Compound & Space group & System & Theory & Energy relative to the unstrained cell [meV/atom] & Uniaxial stress, positive in tension [GPa] \\
\hline
Zr3GeO8 & I-42m & +1.6% uniaxial strain along [001] & DFT (PBEsol) & 2.315 & 4.433 \\
B20-type manganese monogermanide & - & +3% uniaxial strain along [001] & MACE-MPA-0 (machine-learned potential) & 7.059 & 5.445 \\